First-principles data

## wurtzite ZnO, Na-Cu pair (Na(Zn)–Cu(Zn)), charge 0, Cs symmetry, atom: the defect's Na, with 4 O as neighbours
r2SCAN results
largest principal self-force constant with all other atoms frozen: 6.89 eV/Å²
intermediate principal value of the onsite force-constant tensor Φii (all other atoms clamped): 6.60 eV/Å²
minimum principal value of the onsite force-constant tensor Φii (all other atoms clamped): 5.97 eV/Å²

## periclase (MgO), H-Li pair (H(i)–Li(Mg)), charge 0, Cs symmetry, atom: the defect's Li, with 1 H and 5 O as neighbours
r2SCAN results
largest principal self-force constant with all other atoms frozen: 9.83 eV/Å²
intermediate principal value of the onsite force-constant tensor Φii (all other atoms clamped): 3.77 eV/Å²
minimum principal value of the onsite force-constant tensor Φii (all other atoms clamped): 2.53 eV/Å²

## 3C-SiC (F-43m), B-B pair (B(Si)–B(C)), 3C polytype, charge -1, C3v symmetry, atom: the defect's B nearest to C, with 3 C and 1 B as neighbours
r2SCAN results
largest principal self-force constant with all other atoms frozen: 16.7 eV/Å²
intermediate principal value of the onsite force-constant tensor Φii (all other atoms clamped): 16.7 eV/Å²
minimum principal value of the onsite force-constant tensor Φii (all other atoms clamped): 12.6 eV/Å²

## HfZrO4 (hafnium zirconium oxide) (Pc), S-on-O substitution (S(O)), polar orthorhombic phase, Hf and Zr in alternate (001) planes, charge 0, at a 3-fold site of O, C1 symmetry, atom: the defect's S, with 2 Hf, 2 Zr and 5 O as neighbours
r2SCAN results
largest principal self-force constant with all other atoms frozen: 30.6 eV/Å²
intermediate principal value of the onsite force-constant tensor Φii (all other atoms clamped): 16.3 eV/Å²
minimum principal value of the onsite force-constant tensor Φii (all other atoms clamped): 6.07 eV/Å²

## zinc-blende GaAs (F-43m), S on As's site next to a vacancy of Ga, charge 0, C3v symmetry, atom: the defect's S, with 3 Ga as neighbours
r2SCAN results
remark: the ground state's spin is unsure; a nearby empty level may soften the modes too much; another spin is lower in r2SCAN
largest principal self-force constant with all other atoms frozen: 8.73 eV/Å²
intermediate principal value of the onsite force-constant tensor Φii (all other atoms clamped): 8.72 eV/Å²
minimum principal value of the onsite force-constant tensor Φii (all other atoms clamped): 4.11 eV/Å²

## cubic BN, O-C pair (O(N)–C(B)), charge +1, C3v symmetry, atom: the defect's C, with 3 N as neighbours
r2SCAN results
largest principal self-force constant with all other atoms frozen: 46.0 eV/Å²
intermediate principal value of the onsite force-constant tensor Φii (all other atoms clamped): 45.3 eV/Å²
minimum principal value of the onsite force-constant tensor Φii (all other atoms clamped): 18.2 eV/Å²

## sphalerite (ZnS), P-on-S substitution (P(S)), charge 0, D2d but nearly Td symmetry, atom: the defect's P, with 4 Zn as neighbours
r2SCAN results
remark: a nearby empty level may soften the modes too much; the cell may be too small; may depend on the cell's size and k-points
largest principal self-force constant with all other atoms frozen: 9.75 eV/Å²
intermediate principal value of the onsite force-constant tensor Φii (all other atoms clamped): 7.46 eV/Å²
minimum principal value of the onsite force-constant tensor Φii (all other atoms clamped): 7.44 eV/Å²

## wurtzite GaN, N-Al pair (N(i)–Al(Ga)), charge +1, Cs symmetry, atom: the defect's N, with 1 N, 1 Al and 1 Ga as neighbours
r2SCAN results
largest principal self-force constant with all other atoms frozen: 63.2 eV/Å²
intermediate principal value of the onsite force-constant tensor Φii (all other atoms clamped): 18.4 eV/Å²
minimum principal value of the onsite force-constant tensor Φii (all other atoms clamped): 4.14 eV/Å²

## wurtzite AlN (P63mc), Sc-Be pair (Sc(Al)–Be(Al)), charge 0, C1 symmetry, atom: the defect's Be, with 3 N as neighbours
r2SCAN results
largest principal self-force constant with all other atoms frozen: 15.3 eV/Å²
intermediate principal value of the onsite force-constant tensor Φii (all other atoms clamped): 13.2 eV/Å²
minimum principal value of the onsite force-constant tensor Φii (all other atoms clamped): 6.95 eV/Å²

## zinc-blende InP (F-43m), Mg on In's site next to P on In's site, charge -1, C1 symmetry, atom: the defect's Mg, with 4 P as neighbours
r2SCAN results
remark: further local modes may be missing
largest principal self-force constant with all other atoms frozen: 7.19 eV/Å²
intermediate principal value of the onsite force-constant tensor Φii (all other atoms clamped): 6.17 eV/Å²
minimum principal value of the onsite force-constant tensor Φii (all other atoms clamped): 4.95 eV/Å²

## alpha-CaF2, F-Na pair (F(i)–Na(Ca)), charge 0, Cs symmetry, atom: the defect's Na, with 7 F as neighbours
r2SCAN results
remark: the structure may be metastable in r2SCAN; the structure changed as it relaxed
largest principal self-force constant with all other atoms frozen: 7.18 eV/Å²
intermediate principal value of the onsite force-constant tensor Φii (all other atoms clamped): 3.40 eV/Å²
minimum principal value of the onsite force-constant tensor Φii (all other atoms clamped): 1.76 eV/Å²

## C (Fd-3m), B on C's site next to Mg on C's site, charge -1, C3v symmetry, atom: the defect's B, with 3 C and 1 Mg as neighbours
r2SCAN results
largest principal self-force constant with all other atoms frozen: 44.7 eV/Å²
intermediate principal value of the onsite force-constant tensor Φii (all other atoms clamped): 42.9 eV/Å²
minimum principal value of the onsite force-constant tensor Φii (all other atoms clamped): 32.4 eV/Å²